First-principles data

r2SCAN gives As interstitial migration in GaN (gallium mononitride) (path: the lowest for long-range travel within one plane, charge +3) (remark: a rival form or path lies close; it may have changed its form; not checked against measurements) an Em at -2% biaxial (001) in-plane strain of 1.344 eV.

r2SCAN predicts that Cl interstitial migration in anatase titanium(IV) oxide (space group No. 141) (path: the lowest for long-range travel within one plane, charge -1) (remark: a rival form or path lies close; it may have changed its form; not checked against measurements) has an Em at -2% biaxial (001) in-plane strain of 0.702 eV and an Em at +2% biaxial (001) in-plane strain of 0.527 eV.